Sc$_{2}$NiPt$_{2}$ [Immm] by DFT (r2SCAN) -> cohesive energy with spin-orbit coupling 5.53 eV/atom
CuMgPt$_{2}$O$_{6}$ [Cmmm] by DFT (r2SCAN) -> cohesive energy with spin-orbit coupling 4.48 eV/atom
Ti$_{2}$Ni$_{2}$RhIrAl$_{2}$ [P$\bar{4}$m2] by DFT (r2SCAN) -> cohesive energy with spin-orbit coupling 5.50 eV/atom
Na2OsO5 [Cc] by DFT (r2SCAN) -> cohesive energy with spin-orbit coupling 4.43 eV/atom
PtO$_{2}$(O$_{2}$) [C2/m] by r2SCAN+rVV10 -> cohesive energy with spin-orbit coupling 3.79 eV/atom
NaCaTiTaO$_{6}$ [Pc] by DFT (r2SCAN) -> cohesive energy with spin-orbit coupling 6.40 eV/atom
KTaN$_{2}$ [I$\bar{4}$2d] by DFT (r2SCAN) -> cohesive energy with spin-orbit coupling 5.60 eV/atom
RbTaSi$_{3}$O$_{9}$ [P$\bar{6}$c2] by DFT (r2SCAN) -> cohesive energy with spin-orbit coupling 6.43 eV/atom
lithium osmate [R$\bar{3}$c] by DFT (r2SCAN) -> cohesive energy with spin-orbit coupling 5.09 eV/atom
KTaSi$_{3}$O$_{9}$ [P$\bar{6}$c2] by DFT (r2SCAN) -> cohesive energy with spin-orbit coupling 6.43 eV/atom
Na$_{4}$OsH$_{6}$ [R$\bar{3}$c] by DFT (r2SCAN) -> cohesive energy with spin-orbit coupling 2.70 eV/atom
PtC10N2H10Cl4 [C2/m] by r2SCAN+rVV10 -> cohesive energy with spin-orbit coupling 4.70 eV/atom